Calculations on the neutral V(Ca) defect in tetragonal AuCa2Cu3Ge4 (P-4m2) (30-atom cell, from the pure elements) with LDA (remark: doubtful: it includes the strain energy of another functional's geometry) yield an energy of formation of 4.28 eV.
With r²SCAN+SOC, we obtain for a neutral Sc-on-Y antisite (site 2 of 3) in Y3Sc2GaN6 (Cm) (36-atom cell, from the pure elements) an energy of formation of -0.20 eV.
Calculations on a neutral H interstitial in BaSrSe2O6 (R-3) (30-atom cell, from the pure elements) with SevenNet-l3i5 (machine-learned potential) yield an energy of formation of 0.37 eV.
With r²SCAN+D3(BJ), we obtain for the neutral O(i) defect in monoclinic As2Ge3P (C2/m) (36-atom cell, from the pure elements) an energy of formation of -2.00 eV.
Calculations on the neutral Au(Bi) defect in rhombohedral AuBi2Pd3Sb6 (R-3) (48-atom cell, from the pure elements) with r²SCAN yield an energy of formation of 0.61 eV.
Calculations on the neutral Mg(Pd) defect (site 2 of 5) in tetragonal MgPd14Ti (P4/mmm) (32-atom cell, from the pure elements) with WC (remark: doubtful: it includes the strain energy of another functional's geometry) yield an energy of formation of -1.96 eV.
With BLYP, we obtain for a neutral Zn vacancy in Cr2ZnC (P63/mmc) (32-atom cell, from the pure elements) (remark: doubtful: it includes the strain energy of another functional's geometry) an energy of formation of 2.09 eV.
Calculations on the neutral V(S) defect (site 1 of 4) in orthorhombic MoNbS8Zr2 (Imm2) (24-atom cell, from the pure elements) with PET-MAD-S 1.6 (machine-learned potential) (remark: doubtful: it includes the strain energy of another functional's geometry) yield an energy of formation of 2.92 eV.
Calculations on the neutral V(Rh) defect (next to 10 Rh and 2 Ru) in monoclinic Rh7Ru5 (P2/m) (24-atom cell, Ru-rich) with HSE (remark: doubtful: it includes the strain energy of another functional's geometry) yield an energy of formation of 2.55 eV.
Calculations on a neutral Br vacancy in Ag2RhBr6 (P-31m) (27-atom cell, from the pure elements) with rVV10 yield an energy of formation of 1.68 eV.
With HSE, we obtain for the neutral Ga(Sc) defect (next to 4 Ga, 1 Pd and 3 Rh) in rhombohedral Ga2PdRhSc4 (R-3m) (32-atom cell, from the pure elements) (remark: doubtful: it includes the strain energy of another functional's geometry) an energy of formation of 0.88 eV.
With GGA-PBEsol, we obtain for the neutral V(N) defect (next to 3 Ca and 3 Ta) in monoclinic CaMgN3Ta (P21/m) (24-atom cell, from the pure elements) an energy of formation of 3.60 eV.